Simulation summary

B2GP-PLYP-D3(BJ)//ωB97X-D3(BJ) run on gas-phase dissociative ionization e⁻ + Zn(OH)(Me-amd) → Zn(Me-amd)⁺ + OH + 2 e⁻, Me-amd: N,N'-dimethylacetamidinato (remark: not checked against measurements) finished: thermodynamic threshold energy at 0 K = 10.75 eV
r2SCAN-D4//ωB97X-D3(BJ) run on dissociative ionization of gaseous GeCl3(NCO) to GeCl3⁺ + NCO + 2e⁻ by electron impact (remark: not checked against measurements) finished: thermodynamic threshold energy at 0 K = 12.28 eV
PBE0-D3(BJ)//ωB97X-D3(BJ) run on gas-phase ion-pair formation e⁻ + SiH2(NHtBu) → SiH(NHtBu)⁺ + H⁻ + e⁻ (remark: not checked against measurements) finished: thermodynamic threshold energy at 0 K = 9.39 eV
CCSD(T)//ωB97X-D3(BJ) run on gas-phase dissociative ionization e⁻ + InH2(OEt) → InH2 + OEt⁺ (rearranged) + 2 e⁻ (remark: not checked against measurements) finished: thermodynamic threshold energy at 0 K = 9.75 eV
r2SCAN-D4//ωB97X-D3(BJ) run on gas-phase dissociative electron attachment e⁻ + C6F14 → n-C4F9⁻ + C2F5, parent molecule: perfluorohexane (remark: not checked against measurements) finished: thermodynamic threshold energy at 0 K = 1.47 eV
CCSD(T)//ωB97X-D3(BJ) run on the gas-phase dissociative electron attachment e⁻ + MoO2(OMe)2 → MoO2(OMe) + OCH3⁻ (remark: not checked against measurements; some of this molecule's thresholds have a large triples correction) finished: thermodynamic threshold energy at 0 K = 2.66 eV
ωB97M-V//ωB97X-D3(BJ) run on gas-phase ion-pair formation e⁻ + Te(SiMe3)2 → Te(SiMe3)⁻ + SiMe3⁺ + e⁻ (remark: not checked against measurements) finished: thermodynamic threshold energy at 0 K = 6.90 eV
B2GP-PLYP-D3(BJ)//ωB97X-D3(BJ) run on reaction CHFClBr(g) + e⁻ → CHClBr⁺(g) + F⁻(g) + e⁻ (remark: not checked against measurements) finished: thermodynamic threshold energy at 0 K = 9.29 eV